Calculated properties

crystal  case  method  remark  adsorbate-induced VL shift vs. the surface before adsorption [eV]
surface of dried amorphous SiO2, with exposed Si atoms under strain and 1.4 free OH per square nanometre  intact adsorbed 1,3-dimethylimidazol-2-ylidene, surface coverage 0.69 nm⁻²  r²SCAN on r²SCAN+rVV10 geometries  one small patch, and a learned potential made the glass; the surface is metastable, as it has a lower form  -1.49
bare α-Al2O3(0001)  intact adsorbed AlMe3, coverage 0.73 per nm²  r²SCAN on r²SCAN+rVV10 geometries  at best metastable, as a reacted form is lower  -0.42